Calculated properties

non-crystalline Ga-Zn oxide of metal composition Ga:Zn = 5:1, Ga atom (bonded to 4 O; 2.77 Å from the defect) at an O vacancy holding one H (charge +1; as H on metal; the missing O was bonded to 3 Ga; nearest metals Ga at 1.8 Å, Ga at 1.8 Å, Ga at 2.0 Å, Zn at 2.9 Å and Ga at 3.0 Å) / HSE06 on r2SCAN geometries (remark: such values missed their lab check; a learned potential made the glass) / gallium-71 quadrupolar coupling C_Q: -9.3 MHz
amorphous Ga-Zn oxide (Ga:Zn = 1:1), Ga atom (bonded to 4 O; 3.77 Å from the defect) at an O vacancy (charge +2; the missing O was bonded to 2 Ga and 1 Zn; nearest metals Ga at 1.7 Å, Ga at 2.0 Å, Zn at 2.3 Å, Ga at 2.6 Å and Ga at 2.7 Å) / HSE06 on r2SCAN geometries (remark: such values missed their lab check; a learned potential made the glass) / gallium-71 quadrupolar coupling C_Q: -21.7 MHz
amorphous indium gallium zinc oxide with an atomic ratio of In:Ga:Zn = 1:4:1, Ga atom (with a share of the trapped electrons; neighbours O at 1.89, 1.94 and 1.95 Å; nearest metal Ga at 2.60 Å; 2.54 Å from the defect) at interstitial H (charge -1; as a hydroxyl; nearest metals Ga at 2.4 Å, Ga at 2.4 Å, Ga at 2.5 Å, In at 2.6 Å and Ga at 2.8 Å) / HSE06 on r2SCAN geometries (remark: such values missed their lab check; a learned potential made the glass; metals trap two of the electrons, and in HSE06 such forms are almost never as stable as charge +1; includes a lasting rearrangement of the glass) / gallium-71 quadrupolar coupling C_Q: 35.4 MHz / quadrupole asymmetry parameter η: 0.45
amorphous indium gallium zinc oxide with an atomic ratio of In:Ga:Zn = 1:2:1, Ga atom (bonded to 4 O; 3.06 Å from the defect) at interstitial H (charge -1; as a hydroxyl; nearest metals Zn at 2.5 Å, Ga at 2.5 Å, Ga at 2.6 Å, Zn at 2.9 Å and Ga at 3.1 Å) / HSE06 on r2SCAN geometries (remark: such values missed their lab check; a learned potential made the glass; it may ionize in a larger cell; metals trap two of the electrons, and in HSE06 such forms are almost never as stable as charge +1; includes a lasting rearrangement of the glass) / gallium-71 quadrupolar coupling C_Q: -8.4 MHz
amorphous indium gallium zinc oxide with an atomic ratio of In:Ga:Zn = 1:3:6, Ga atom (bonded to 4 O; 3.49 Å from the defect) at an O vacancy holding one H (charge +1; as H on metal; the missing O was bonded to 2 Ga and 2 Zn; nearest metals Zn at 1.8 Å, Ga at 1.9 Å, Ga at 2.4 Å, Zn at 2.4 Å and Ga at 3.5 Å) / r²SCAN (remark: such values missed their lab check; a learned potential made the glass) / gallium-71 quadrupolar coupling C_Q: -18.8 MHz / quadrupole asymmetry parameter η: 0.51
non-crystalline In-Ga oxide of metal composition In:Ga = 1:5, Ga atom (bonded to 4 O; 3.47 Å from the defect) at interstitial H (charge +1; as a hydroxyl; nearest metals Ga at 2.5 Å, Ga at 2.6 Å, In at 2.8 Å, Ga at 2.8 Å and In at 2.9 Å) / LAK on r2SCAN geometries (remark: such values missed their lab check; a learned potential made the glass) / gallium-71 quadrupolar coupling C_Q: -10.7 MHz
non-crystalline In-Ga oxide of metal composition In:Ga = 1:1, Ga atom (bonded to 5 O; 2.63 Å from the defect) at an O vacancy holding one H (charge +1; as H on metal; the missing O was bonded to 2 In and 2 Ga; nearest metals Ga at 1.6 Å, In at 2.2 Å, In at 2.3 Å, Ga at 2.6 Å and Ga at 3.6 Å) / r²SCAN (remark: such values missed their lab check; a learned potential made the glass) / gallium-71 quadrupolar coupling C_Q: 22.9 MHz / quadrupole asymmetry parameter η: 0.87
non-crystalline In-Ga oxide of metal composition In:Ga = 1:2, Ga atom (bonded to 5 O; 3.73 Å from the defect) at an O vacancy (charge +2; the missing O was bonded to 2 In and 1 Ga; nearest metals In at 1.6 Å, Ga at 2.6 Å, In at 2.6 Å, Ga at 3.1 Å and Ga at 3.6 Å) / r²SCAN (remark: such values missed their lab check; a learned potential made the glass; includes a lasting rearrangement of the glass) / gallium-71 quadrupolar coupling C_Q: -9.5 MHz / quadrupole asymmetry parameter η: 0.64
amorphous Ga2O3, Ga atom (bonded to 4 O; 3.10 Å from the defect) at an O vacancy holding one H (charge +1; as H on metal; the missing O was bonded to 3 Ga; nearest metals Ga at 1.8 Å, Ga at 2.2 Å, Ga at 2.3 Å, Ga at 3.1 Å and Ga at 3.6 Å) / HSE06 on r2SCAN geometries (remark: such values missed their lab check; a learned potential made the glass) / gallium-71 quadrupolar coupling C_Q: -12.8 MHz
non-crystalline Ga-Zn oxide of metal composition Ga:Zn = 2:1, Ga atom (with a share of the trapped electrons; neighbours O at 1.90, 1.92 and 1.97 Å; nearest metal Ga at 2.52 Å; 4.04 Å from the defect) at interstitial H (charge -1; as a hydroxyl; nearest metals Zn at 2.3 Å, Ga at 2.5 Å, Ga at 3.1 Å, Zn at 3.4 Å and Ga at 3.4 Å) / HSE06 on r2SCAN geometries (remark: such values missed their lab check; a learned potential made the glass; metals trap two of the electrons; the sign means little, as η is near 1) / gallium-71 quadrupolar coupling C_Q: 32.7 MHz / quadrupole asymmetry parameter η: 0.93